DFT results

Q: What does DFT-r2SCAN give for a neutral cerium vacancy in CeRuSiH in P4/nmm (32-atom cell, from the pure elements) (remark: doubtful: it includes the strain energy of another functional's geometry)?
A: The formation energy is 4.5 eV.

Task: estimate the PET-MAD-S 1.6 (machine-learned potential) result for a neutral silicon vacancy (site 1 of 8) in Sn3Ge3Si8 in P1 (42-atom cell, from the pure elements).
Answer: formation energy 3.5 eV

Task: estimate the PET-OMat-S (machine-learned potential) result for a neutral palladium antisite on the magnesium site in MgHfPd2 in P63/mmc (32-atom cell, from the pure elements).
Answer: formation energy 0.2 eV

Task: estimate the DFT-PBEsol result for a neutral titanium antisite on the iron site (site 3 of 4) in Ti3Fe8Pt in P3m1 (36-atom cell, from the pure elements).
Answer: formation energy 0.2 eV

Task: estimate the N12 result for a neutral Te vacancy (site 6 of 8) in SnGeTe2 in Cm (48-atom cell, from the pure elements) (remark: doubtful: it includes the strain energy of another functional's geometry).
Answer: formation energy 2.0 eV

Q: What does DFT-HSE06 give for a neutral hydrogen interstitial in InGa2Al3Sb6 in Cm (36-atom cell, from the pure elements) (remark: doubtful: it includes the strain energy of another functional's geometry)?
A: The formation energy is 1.8 eV.

Q: What does optB88-vdW give for a neutral Se interstitial in Pt3TeS2Se3 in P3m1 (36-atom cell, from the pure elements) (remark: doubtful: it includes the strain energy of another functional's geometry)?
A: The formation energy is 2.8 eV.

Q: What does PET-MAD-S 1.6 (machine-learned potential) give for a neutral zirconium vacancy in HfZrCGe in P-6m2 (32-atom cell, from the pure elements)?
A: The formation energy is 4.5 eV.